Computed values

| Compound | Symmetry | Method | Remark | Result |
|---|---|---|---|---|
| OsSi | Pm-3m | PBEsol on rescaled r2SCAN geometries | not checked against measurements | bulk ballistic conductance per unit area along [1-21] at 300 K 0.477 ×10¹⁵ S/m² |
| Pt2Si (diplatinum silicide) | I4/mmm, tetragonal | PBEsol + non-self-consistent spin-orbit coupling on rescaled r2SCAN geometries | not checked against measurements | bulk ballistic conductance per unit area along [001] at 300 K 0.929 ×10¹⁵ S/m² |